Calculated properties

A neutral sulfur vacancy defect (v_S) (site 5 of 5) in Nb2W2S5Se3 (space group Cm, #8) (24-atom cell) was studied in rev-vdW-DF2 (remark: doubtful: the average over energy may be far from the value at the Fermi level itself, and can even change the other way), where its electronic density of states near the Fermi level (within about 0.4 eV) equals 0.235 states/eV per atom.
MoPt2Cu (space group Cmmm, #65) was studied in DFT-PBEsol, where its electronic density of states near the Fermi level (within about 0.4 eV) equals 0.568 states/eV per atom.
YRuZn2 (space group I4/mmm) was studied in DFT-PBEsol, where its electronic density of states near the Fermi level (within about 0.4 eV) equals 0.367 states/eV per atom.
A neutral boron interstitial defect (B_i) in MgTi2Rh3 (space group P4/mmm, #123) (24-atom cell) was studied in v2-sregTM, where its electronic density of states near the Fermi level (within about 0.4 eV) equals 0.609 states/eV per atom.
Within r2SCAN+SOC, a tin-for-hafnium substitution (Sn_Hf) in HfTa2N (space group P4/nmm, #129) (1 in 8) is found to have an electronic density of states near the Fermi level (within about 0.4 eV) of 0.649 states/eV per atom.
A neutral germanium vacancy defect (v_Ge) in LaNiAl4Ge2 (space group R-3m, #166) (32-atom cell) was studied in HLE17 (remark: doubtful: the average over energy may be far from the value at the Fermi level itself, and can even change the other way), where its electronic density of states near the Fermi level (within about 0.4 eV) equals 0.679 states/eV per atom.
Within DFT-HSE06, a neutral zinc vacancy defect (v_Zn) (site 3 of 3) in Hf6CuZn5 (space group C2/m, #12) (24-atom cell) is found to have an electronic density of states near the Fermi level (within about 0.4 eV) of 0.592 states/eV per atom.
Zr2N2Te (space group P-3m1, #164) was studied in DFT-HSE06, where its electronic density of states near the Fermi level (within about 0.4 eV) equals 0.075 states/eV per atom.
A neutral oxygen vacancy defect (v_O) (5-fold site) in BaO2F (space group R3m, #160) (32-atom cell) was studied in DFT-HSE06 (remark: doubtful: the cells may be in different spin or electronic states, so their differences needn't come from the stated change), where its electronic density of states near the Fermi level (within about 0.4 eV) equals 0.462 states/eV per atom.
A neutral P vacancy (site 1 of 2) in TaWMo4P6 (space group P1) (36-atom cell) was studied in DFT-r2SCAN, where its electronic density of states near the Fermi level (within about 0.4 eV) equals 0.496 states/eV per atom.
Within r2SCAN+SOC, a neutral tantalum-on-zirconium antisite defect (Ta_Zr) (site 2 of 4) in Zr2Ta2AlC3 (space group P3m1, #156) (48-atom cell) is found to have an electronic density of states near the Fermi level (within about 0.4 eV) of 0.297 states/eV per atom.
Within DFT-PBEsol, Ti4GeSi (space group P4/mcc) is found to have an electronic density of states near the Fermi level (within about 0.4 eV) of 0.665 states/eV per atom.
Within HSE12, a hafnium-for-tungsten substitution (Hf_W) in D019 WCo3 (1 in 6) is found to have an electronic density of states near the Fermi level (within about 0.4 eV) of 0.335 states/eV per atom and a spin polarisation of the electronic states near the Fermi level of 28.32 %.
Within HSEsol, a chlorine-for-nitrogen substitution (Cl_N) in Y2NO (space group R-3m, #166) (1 in 7) is found to have an electronic density of states near the Fermi level (within about 0.4 eV) of 0.210 states/eV per atom.
Within r2SCAN+D3(BJ), Sn3S2SeTe3 (space group R3, #146) is found to have an electronic density of states near the Fermi level (within about 0.4 eV) of 0.236 states/eV per atom.
Within DFT (LDA), CaGe3 (space group I4/mmm, #139) (remark: doubtful) is found to have an electronic density of states near the Fermi level (within about 0.4 eV) of 0.414 states/eV per atom.